Computed values

Compound  Symmetry  System  Functional  VBM depth below vacuum [eV]
Cs2CaClI3  Immm, No. 71  (010) surface, 15.1 Å thick  r2SCAN+D3(BJ)  5.74
KInGe2O6  C2/c, No. 15  (001) surface, 8.2 Å thick  DFT (r2SCAN)  5.90